When As on O's site in monoclinic HfO2 in P21/c (on the O site with 3 Hf neighbours at a mean 2.08 Å, net spin 1 μB at charge +2 and 0 μB at charge +1, in a metastable form at charge +1) is calculated with DD-r²SCAN (remark: it has rearranged away from the named sites; one charge is never the lowest (negative U); such values missed their lab check), the spectral width of the emission at T = 0 K (e⁻ capture, initial q = +2) is 0.51 eV.

We ran r²SCAN+rVV10 on the reaction In-O + HF → In-F + H-O of one molecule with one In-O bond in In2O3 (amorphous) (at one 2.18 Å bond picked as typical, with the attacked In bonded to 6 O, and the leaving O to 4 In at angles of 102°, 104° and 128° to the bond, in the product) (remark: a learned potential made the glass; other bonds change too; the molecule falls apart with no barrier) and found that its internuclear distance r between the attacked indium and the leaving oxygen is 3.27 Å, its d(In–F) between the attacked atom and the F from the molecule is 2.30 Å, its d(F_molecule–H_transferred) is 2.28 Å and its distance between the leaving O and the transferred H is 1.00 Å.

We ran PBEsol on rescaled RPBE geometries on vacancy-trapped oxygen in Co in Fm-3m (ferromagnetic phase, 5 Co in the first shell of O, counting vacancy creation, O2 gas as the oxygen source) (remark: not checked against measurements) and found that its dissolution energy neglecting zero-point vibrations is 0.55 eV and its ZPE-corrected solution energy (ZPE from RPBE) is 0.57 eV.

We ran r²SCAN + SOC + Boltzmann transport with a constant mean free path on A15 Mo3Os (structure optimized with r2SCAN) (remark: not checked against measurements) and found that its orbital magnetoresistance with the field perpendicular to the current (three-axis average, field × mean free path = 100 T nm) is 3.2 %, its orbital magnetoresistance with the field perpendicular to the current (three-axis average, field × mean free path = 1000 T nm) is 78 %, its orbital contribution to the longitudinal magnetoresistance at Bλ = 100 T nm, averaged over x, y and z is 0.94 % and its orbital contribution to the longitudinal magnetoresistance at Bλ = 1000 T nm, averaged over x, y and z is 16 %.